Within r2SCAN, Na3PS4 (space group I-43m) is found to have a density of 2.24 g/cm³ and a cohesive energy of 3.35 eV/atom. Measurements on it find a density of 2.2 g/cm³ (cubic, approximate value).
SrPt2Zn3 (space group P6/mmm) was studied in PBEsol, where its phonon-limited resistivity at 300 K equals 10.9 μΩ cm.
In(SH)S (space group Pmn21) was studied in r2SCAN, where its electronic permittivity equals 6.68, its lowest optical vibration at Γ equals 62 cm⁻¹, its highest vibration at Γ, with the longitudinal shift equals 2270 cm⁻¹ and its mean frequency of the polar vibrations equals 103 cm⁻¹.
CsInMo₂O₈ (space group No. 148) was studied in HSE06, where its calculated least direct gap equals 5.53 eV.
Th₃SnC (space group No. 63) was studied in r2SCAN, where its density equals 10.46 g/cm³, its cohesive energy equals 6.23 eV/atom and its states at Fermi level equals 0.74 per eV per atom.
Within r2SCAN, ErGa₄ (space group No. 74) is found to have a formation energy of -0.42 eV/atom.
Within LDA, MgTcB₄ (space group No. 65) is found to have a depth of absorption at 30.4 nm by TDDFT of 28.9 nm, a depth of absorption at 58.4 nm by TDDFT of 10.3 nm, a reflectance at 30.4 nm by TDDFT of 0.44 % and a reflectance at 58.4 nm by TDDFT of 25.3 %.
Within r2SCAN, Rb₂H₂TeSe (space group No. 6) is found to have an electronic permittivity by r2SCAN of 3.89.
Within r2SCAN, CuSeS (space group No. 198) is found to have a formation energy of -0.14 eV/atom.
TaNbS6 (space group P-1) was studied in HSE06, where its calculated least direct gap equals 1.33 eV.
Within LDA, YP₂O₆F (space group No. 5) is found to have a volume of 13.4 Å³/atom.
Within a learned potential, which relaxed it where DFT didn't, TaPtZn (space group No. 63) is found to have a volume, as a learned potential alone relaxes it of 15.89 Å³ per atom, a formation energy, as a learned potential alone relaxes it of -0.390 eV per atom and an energy above rivals, as a learned potential alone relaxes it of 129 meV per atom.
Within isotropic Eliashberg theory in PBEsol, Sr₆MgCd (space group No. 123) is found to have a superconducting temperature by isotropic Eliashberg theory of 0.0 K.
Li₂ZnMo₂N₄ (space group No. 166) was studied in r2SCAN, harmonic, where its lowest optical phonon at Γ (negative if imaginary) by r2SCAN equals 86 cm⁻¹, its highest phonon at Γ without the LO shift by r2SCAN equals 770 cm⁻¹, its lowest phonon among the waves that double the cell (negative if imaginary) by r2SCAN equals 48 cm⁻¹, its most imaginary phonon (negative, or 0 if there is none) by r2SCAN equals 0 cm⁻¹, its top of the phonon spectrum by r2SCAN equals 770 cm⁻¹ and its mean phonon frequency by r2SCAN equals 444 cm⁻¹.
PdBeSi (space group F-43m) was studied in r2SCAN, where its least plasma energy over polarisations equals 8.89 eV, its share of sunlight that a flat surface absorbs equals 13 %, its plasmonic quality −ε1/ε2 at 532 nm equals 4.85, its reflectance at 532 nm equals 89 %, its transmittance of daylight through a film 10 nm thick equals 55 % and its contrast of the reflectance between polarisations at 532 nm equals 0 points.
Within r2SCAN, ScOsB₂ (space group No. 62) is found to have a root-mean-square Fermi velocity of 2.37 10⁵ m/s.